Simulation summary

MgV2O6 in C2/m, Ni on Mg's site
functional: r2SCAN, against HSE06's band edges
defect's donor level, below the conduction-band bottom: 3.00 eV
defect's acceptor level, above the valence-band top: 3.60 eV
defect's deepest level, from the nearer band edge: 1.22 eV
peak of the defect's emission: 2.26 eV
defect's classical barrier to capture: 1.71 eV

monoclinic NaSbS2 in C2/c
functional: r2SCAN
density-of-states mass of the electrons: 1.85 mₑ
density-of-states mass of the holes: 0.42 mₑ
electrons' least distance to the next band, among the states near their edge: 0.00 eV
electron mass in the lightest direction: 0.25 mₑ
electron mass in the heaviest direction: 5.09 mₑ
distance from the electrons' edge to the other spin's: 0.00 eV

Ga3AlN4 in Pm, ion: Cu, by: interstitial, directions: 1
functional: a learned potential (on structures that it relaxed and DFT didn't)
migration barrier for interstitial Cu along the easiest path, by a learned potential: 1.088 eV

Ba3Cd9In2 in Immm
functional: r2SCAN
shear modulus: 14 GPa
Young's modulus: 38 GPa